{"compound": "amorphous form of InGaZnO4", "system": "In atom (bonded to 5 O; 3.20 Å from the defect) at an O vacancy holding one H (charge -1; as H on metal; the missing O was bonded to 1 In, 1 Ga and 1 Zn; nearest metals In at 1.6 Å, Ga at 1.7 Å, Zn at 2.5 Å, Zn at 2.7 Å and Ga at 3.7 Å)", "method": "HSE06 on r2SCAN geometries", "remark": "such values missed their lab check, which had only other elements; a learned potential made the glass; metals trap two of the electrons, and in HSE06 such forms are almost never as stable as charge +1", "¹¹⁵In NQCC (C_Q) [MHz]": -236}
{"compound": "amorphous In-Ga-Zn-O (In:Ga:Zn = 5:1:6)", "system": "H atom (neighbours Ga at 1.58 Å (which has 3 O); nearest O at 2.71 and 2.82 Å) at an O vacancy holding two H (charge +1; as one H on metal and a hydroxyl; the missing O was bonded to 2 In and 1 Ga; nearest metals Ga at 1.9 Å, In at 2.4 Å, In at 2.5 Å, Zn at 3.2 Å and Zn at 3.7 Å)", "method": "HSE06 on r2SCAN geometries", "remark": "not checked against measurements; a learned potential made the glass; this form is never the stable one in HSE06", "isotropic part of the ¹H hyperfine tensor [MHz]": 31.5, "smallest-magnitude eigenvalue of the ¹H hyperfine matrix [MHz]": 25.8, "intermediate-magnitude principal value of the ¹H hyperfine tensor [MHz]": 26.9, "largest-magnitude principal value of the ¹H hyperfine tensor [MHz]": 41.8}
{"compound": "TaSi2", "space_group": "P6222", "system": "Co on Si's site", "method": "r2SCAN + defect scattering theory", "remark": "not checked against measurements; it's magnetic in only some functionals", "isotropic average of the dilute-limit defect resistivity per at.% [μΩ cm per at.%]": 48.5, "Δρ0,a/c in the dilute limit [μΩ cm per at.%]": 52.9, "c-axis residual resistivity per atomic percent in the dilute limit [μΩ cm per at.%]": 39.8}
{"compound": "a-Si3N4 slab carrying 4.3 F and 4.3 NH per nm² of surface", "system": "etch step (*N)3SiF + COF2(g) → (*N)2SiF2 + *N(COF) (COF2 breaking the Si-N back bond), fourfold-coordinated Si, initially 1.58 Å from F and 1.73/1.77/1.80 Å from its N neighbors, 1.77 Å bond dissociates, 1.16 nm² simulation cell", "method": "rev-vdW-DF2//r2SCAN+rVV10", "remark": "not checked against measurements; one patch of a glass that a learned potential made; one site of one small amorphous model; the surface is metastable, as it has a lower form", "adsorption energy ΔE_ads of the unreacted species (more negative = more strongly bound) [eV]": -0.48, "ΔE_rxn (separated reactants → product, best site found) [eV]": -1.22}
{"compound": "intermediate species in the vapor-phase ligand exchange of HfF4 with Al(CH3)2Cl producing HfClF3 and Al(CH3)2F", "system": "singlet, both breaking and forming bonds present", "method": "PW6B95-D3(BJ)//ωB97X-D3(BJ)", "remark": "not checked against measurements", "enthalpy relative to the separated reactants at 298 K [kJ/mol]": -117.8}
{"compound": "vapor-phase conversion of VOCl3 and Si2H6 into VH(O)Cl2 and SiH3SiH2Cl by exchange of ligands", "method": "ωB97X-D3(BJ)", "activation entropy at 298 K and 1 bar relative to the separated reactants on the singlet surface [J/(mol K)]": -160.8, "zero-point energy of the singlet transition state relative to the separated reactants [kJ/mol]": 5.2}
{"compound": "monolayer H-WTe2 on a polar monolayer of α-In2Se3", "system": "2×2 on √3×√3 cells, rotated by 30°, the polar layer strained to fit, the polar layer's dipole towards H-WTe2, which lies on its fourfold side", "method": "HSE06 on r2SCAN+rVV10 geometries", "remark": "not checked against measurements", "valence band offset (H-WTe2's edge minus the polar layer's) [eV]": 0.607, "valence band edge of H-WTe2 relative to the vacuum below the polar layer [eV]": -6.429, "conduction band offset (H-WTe2's edge minus the polar layer's) [eV]": 0.477, "conduction band edge of H-WTe2 relative to the vacuum below the polar layer [eV]": -4.947}
{"compound": "the gas-phase dissociative ionization e⁻ + Mg(EtCp)2 → Mg(EtCp)⁺ + EtCp + 2 e⁻", "method": "B2GP-PLYP-D3(BJ)//ωB97X-D3(BJ)", "remark": "not checked against measurements", "thermodynamic threshold (T = 0 K) [eV]": 9.89}
{"compound": "amorphous SiO2 with 4.1 OH per nm²", "system": "O atom (in C8H20HfO4; bonded to C and Hf; one of 3 alike) of reacted Hf(OEt)4 (split into C6H15HfO3 (on O) and C2H5O (on Si)), coverage 0.34 per nm²", "method": "r2SCAN on r2SCAN+rVV10 geometries", "remark": "one small patch, and a learned potential made the glass; the surface is metastable, as it has a lower form; other products may be lower", "O Bader charge (ground state) [e]": -1.21, "Bader charge on O in the core-hole state, including the charge of the hole [e]": -0.69, "change in adsorbate Bader electron population from the ground state to the core-hole state (overestimates electron transfer)": 0.10, "highest minus lowest initial-state O 1s core-level shift (CLS) among like atoms [eV]": 0.26}
{"compound": "Pd5HgAs", "space_group": "No. 123", "method": "DFT-r2SCAN", "a-axis lattice constant [Å]": 4.019, "cell parameter along the c axis [Å]": 7.067}
{"compound": "amorphous MoO3 with an OH density of 4.1 nm⁻², as a model of native Mo oxide", "system": "HfCl4 adsorbed on a full inhibitor layer of acetic acid (bound by AcOH + OH* → C2H3O2* + H2O; 4.1 per nm²), supercell area 1.46 nm², p_gas = 10 Pa", "method": "transition-state theory on ωB97M-V//r2SCAN+rVV10", "remark": "not checked against measurements; a structure isn't fully relaxed; one patch of a glass that a learned potential made; the reference layer relaxed to a lower form; with estimated vibrations", "log10 of the fractional coverage of physisorbed or chemisorbed intact molecules in equilibrium with the gas at 250 °C, not counting reactions": -1.3}
{"compound": "gaseous Pd(allyl)(OH)⁺", "system": "doublet, cation of: (allyl)(hydroxo)palladium", "method": "ωB97X-D3(BJ)", "ZPVE [eV]": 2.315}
{"compound": "gas-phase reaction Si(NHMe)(OMe)3 → SiH(OMe)3 + HN=CH2", "method": "ωB97M(2)//PBE0-D3(BJ)", "remark": "not checked against measurements", "molar enthalpy of reaction, Δ_rH_m, at 298 K [kJ/mol]": 179.9}
{"compound": "ring-opening reaction of cyclo[C(C)CCHCHCHCH]* to adsorbed CCHCHCHCHCC over Ru(10-15)", "method": "optB88-vdW//rev-vdW-DF2", "remark": "the same calculation in rev-vdW-DF2 missed its lab check", "Ea from the adsorbed reactant [eV]": 0.86}
{"compound": "cation-codoped polar orthorhombic ZrO2 containing Ge (3.12% of cation sites) and Ti (3.12% of cation sites)", "system": "zero stress, single Zr30GeTiO64 SQS, single domain, axis 1 ∥ long axis, axis 3 ∥ P (fluorite reference)", "method": "DFT-PBEsol", "remark": "not checked against measurements", "piezoelectric constant e33 [C/m²]": -1.93, "piezoelectric constant e31 [C/m²]": -2.52, "piezoelectric constant e32 [C/m²]": -2.26, "piezoelectric constant e15 [C/m²]": -0.46, "piezoelectric constant e24 [C/m²]": 0.90}
{"compound": "one extra Cu atom in a BPSG network with three B and two P to every 14 Si", "system": "in charge state -1, EF = (E_VBM + E_CBM)/2, averaged over the most favourable site per cell", "method": "DD-PBE0 on r2SCAN geometries", "remark": "not checked against measurements; the glass is a bond-switching model", "solution energy relative to an isolated Cu atom [eV]": 0.66}
{"compound": "gas-phase dissociative electron attachment e⁻ + W(O)Me → WMe⁻ + O", "method": "B2GP-PLYP-D3(BJ)//ωB97X-D3(BJ)", "remark": "not checked against measurements", "thermodynamic threshold (T = 0 K) [eV]": 6.74}
{"compound": "reaction Ta(CO)3* → Ta(CO)2* + CO* on ε-TaN(10-11)", "method": "non-spin-polarized r2SCAN+rVV10//rev-vdW-DF2 in VASP", "remark": "the same calculation in rev-vdW-DF2 missed its lab check; these minima needn't be the lowest", "Ea,fwd (from the adjacent pre-TS minimum) [eV]": 0.368, "reverse barrier from the local minimum just after the transition state [eV]": 0.457}
{"compound": "vacancy of Mo beside an adatom of H in free-standing monolayer 2H-MoSe2", "method": "rev-vdW-DF2", "remark": "a lower bound, as the guest's own compounds aren't counted; not checked against measurements", "neutral defect formation energy (Mo-rich, H from H2 gas) [eV]": 5.58, "neutral defect formation energy (Se-rich, H from H2 gas) [eV]": 3.74}
{"compound": "elementary step MoOCl4* → MoOCl3* + Cl* on NH-covered Mo(110) with 10.7 preadsorbed NH per nm²", "system": "simulation cell of 1.12 nm² in the surface plane", "method": "rev-vdW-DF2", "remark": "the layer rearranges into a higher form than its reference, and a lower one may exist", "Mo-Cl bond length in the transition state (breaking bond) [Å]": 3.11, "modulus of the imaginary harmonic frequency of the transition structure on a rigid slab [1/cm]": 101, "net charge on the adsorbate at the saddle point (Bader partitioning) [e]": -1.92, "zero-point energy correction to the forward activation energy [eV]": -0.01}
{"compound": "4H-SiC", "space_group": "P63mc", "system": "interstitial Au", "method": "DFT-r2SCAN", "remark": "the guest may have taken a host atom's site; this charge state isn't settled", "gold Bader net charge at a total defect charge of +3 [e]": 0.08}
{"compound": "gas-phase dissociative electron attachment e⁻ + SeHPh → SePh⁻ + H", "method": "CCSD(T)//ωB97X-D3(BJ)", "remark": "not checked against measurements", "thermodynamic threshold (T = 0 K) [eV]": 0.81}
{"compound": "technetium–iridium neutral-atom pair in isolation", "system": "lowest state found, V(r)/(Z_1Z_2e²/4πε_0r)", "method": "scalar-relativistic r2SCAN", "remark": "not checked against measurements; r2SCAN's free Tc atom has a configuration that isn't the lowest in CCSD(T); lacks spin-orbit coupling, which matters here", "ratio of the interatomic potential to the unscreened nuclear Coulomb repulsion at 1.8 Å": -4.04e-05, "ratio of the interatomic potential to the unscreened nuclear Coulomb repulsion at 2 Å": -0.000144}
{"compound": "amorphous hydrogenated silicon carbide (a-SiC:H) containing 42 at.% hydrogen (Si40C44H60 model)", "system": "reaction Si-CH3 + NH3 → Si-NH2 + CH4 of one molecule with one Si-CH3 bond, for cleavage of one typical Si–C bond of length 1.89 Å, Si center bound to 4 C, departing C bound to 3 H and 1 Si, angles at C of 111°, 111° and 112° to the bond", "method": "PBE0-D3(BJ) on r2SCAN+rVV10 geometries", "remark": "barely checked against measurements; the glass is a bond-switching model; probably about 0.2 eV too low, to judge by coupled cluster on molecules", "saddle-point energy (isolated molecule + pristine glass taken as zero) [eV]": 2.90, "Ea (from the molecule's lowest state next to the bond) [eV]": 2.52}
{"compound": "AlN (wurtzite), Sc content 20.8% of cation sites", "system": "zero external stress, single Al38Sc10N48 SQS cell, concerted ferroelectric switching via layered hexagonal geometry", "method": "DFT (LDA)", "Psp (half the switching charge along c) [μC/cm2]": 120.9}
{"compound": "amorphous TiO2", "system": "reaction Ti-O + NH3 → Ti-NH2 + H-O of one molecule with one Ti-O bond, at one 1.82 Å bond picked as typical, with the attacked Ti bonded to 5 O, and the leaving O to 2 Ti at an angle of 146° to the bond, with the molecule beside it, before it reacts", "method": "r2SCAN+rVV10", "remark": "a learned potential made the glass; other bonds change too", "attacked-Ti Bader charge [e]": 2.30, "Bader charge of the leaving oxygen [e]": -1.08, "q_Bader(N of the molecule) [e]": -1.25, "Bader charge on the transferred H atom [e]": 0.46}
{"compound": "initially bare Ge(100), with buckled dimers (p(2×2)), after adsorbing 9.4 F per nm²", "system": "reaction F(g) → F(surface), 1.28 nm² cell", "method": "HSE06//r2SCAN+rVV10", "remark": "r2SCAN+rVV10 missed its lab check on metals; a rebuilt layer, which a real surface needn't reach", "average reaction energy from zero to this coverage [eV]": -4.27}
{"compound": "cleavage by aqueous H3PO4 of the Ge–N bond in a Ge(OH)3-NH2 cluster modeling the oxidized surface of germanium nitride", "system": "with 3 extra explicit water molecules and 1 M etchant, via an associative route", "method": "r2SCAN-D4/SMD//B3LYP-D4", "remark": "this method missed its lab check; the change with temperature is unreliable", "log₁₀(k_TST/s⁻¹) per bond (80 °C, [etchant] = 1 M)": 6.1, "log₁₀(k_TST/s⁻¹) per bond (160 °C, [etchant] = 1 M)": 7.5}
{"compound": "TiN", "space_group": "Fm-3m", "system": "randomly placed Si atoms on Ti sites, 2.9 per 100 lattice sites, or 6% of the Ti sites, atoms at rest, averaged over directions", "method": "LDA + Kubo-Greenwood on PBEsol geometries", "remark": "not checked against measurements", "electrical resistivity in the T → 0 limit [micro-ohm cm]": 28.9, "residual resistivity per unit defect concentration [μΩ cm per % of sites]": 10}
{"compound": "vapor-phase conversion of NbI5 and AlH(CH3)2 into NbHI4 and Al(CH3)2I by exchange of ligands", "method": "PW6B95-D3(BJ)//ωB97X-D3(BJ)", "remark": "not checked against measurements", "H(TS) − ΣH(isolated starting reactants) at 298 K for step 2 of 2 on the singlet path [kJ/mol]": -129.0}
{"compound": "a-HfO2 slab with 6.7 surface OH per nm²", "system": "reaction O-H* + Hf(NEtMe)4 → O-Hf(NEtMe)3* + HNEtMe (Hf(NEtMe)4 = tetrakis(ethylmethylamido)hafnium) at a full inhibitor layer of (dimethylamino)trimethylsilane (bound by SiMe3(NMe2) + H* → SiC3H9* + C2H7N; 2.5 per nm²), lateral cell area: 1.19 nm²", "method": "rev-vdW-DF2//r2SCAN+rVV10", "remark": "not checked against measurements; a surface atom is drawn up, over an unknown barrier; one patch of a glass that a learned potential made; other bonds change too", "net reaction energy with reactants and products at infinite separation [eV]": 0.66}
{"compound": "Pca2_1 Hf0.5Zr0.5O2:(Y,Ti) with 6.25% Y and 3.12% Ti on the cation sublattice and 1.56% charge-compensating V_O on the O sublattice", "system": "stress-free, Zr15Hf14Y2TiO63 SQS supercell, one configuration", "method": "DFT-r2SCAN", "average low-frequency dielectric constant at constant strain": 25.3, "κ along the long axis a (static, fixed strain)": 21.0, "clamped static relative permittivity along b": 25.9, "clamped static relative permittivity along the polar axis c": 29.0}